NbNa2RbO4 in #121 by r²SCAN => highest lattice vibrational frequency 819 cm^-1, ⟨ω_ph⟩ 291 cm^-1, Debye temperature θ_D from the average phonon frequency 558 K, maximum phonon gap width Δω_max 315 cm^-1, phonon zero-point energy E_ZP 54.1 meV per atom, c_V(298 K) 0.569 J g⁻¹ K⁻¹
Ba2Mn3Sb2O2 in I4/mmm by r²SCAN (remark: has imaginary modes; may be too low, without LO-TO splitting) => highest lattice vibrational frequency 413 cm^-1
YF3 in P-3c1 by r²SCAN => highest lattice vibrational frequency 503 cm^-1, maximum longitudinal phonon frequency at the Gamma point 503 cm^-1, ⟨ω_ph⟩ 273 cm^-1, Debye temperature θ_D from the average phonon frequency 525 K, maximum phonon gap width Δω_max 13 cm^-1, phonon zero-point energy E_ZP 50.9 meV per atom
CaBa2O3 in #164 by r²SCAN => highest lattice vibrational frequency 464 cm^-1, maximum longitudinal phonon frequency at the Gamma point 464 cm^-1, ⟨ω_ph⟩ 192 cm^-1, Debye temperature θ_D from the average phonon frequency 368 K, maximum phonon gap width Δω_max 0 cm^-1, phonon zero-point energy E_ZP 35.6 meV per atom
beta-anhydrous magnesium chloride in #164 by r²SCAN+rVV10 => highest lattice vibrational frequency 402 cm^-1, maximum longitudinal phonon frequency at the Gamma point 401 cm^-1, ⟨ω_ph⟩ 205 cm^-1, Debye temperature θ_D from the average phonon frequency 394 K, maximum phonon gap width Δω_max 0 cm^-1, phonon zero-point energy E_ZP 38.2 meV per atom
AuCa in #63 by r²SCAN => highest lattice vibrational frequency 195 cm^-1, ⟨ω_ph⟩ 110 cm^-1, Debye temperature θ_D from the average phonon frequency 211 K, maximum phonon gap width Δω_max 30 cm^-1, phonon zero-point energy E_ZP 20.5 meV per atom, c_V(298 K) 0.205 J g⁻¹ K⁻¹
NiSr4O6 in #167 by r²SCAN+U => highest lattice vibrational frequency 552 cm^-1, maximum longitudinal phonon frequency at the Gamma point 552 cm^-1, ⟨ω_ph⟩ 290 cm^-1, Debye temperature θ_D from the average phonon frequency 557 K, maximum phonon gap width Δω_max 25 cm^-1, phonon zero-point energy E_ZP 54.0 meV per atom
Ga2InAu2 in #194 by r²SCAN => highest lattice vibrational frequency 183 cm^-1, ⟨ω_ph⟩ 110 cm^-1, Debye temperature θ_D from the average phonon frequency 211 K, maximum phonon gap width Δω_max 0 cm^-1, phonon zero-point energy E_ZP 20.5 meV per atom, c_V(298 K) 0.187 J g⁻¹ K⁻¹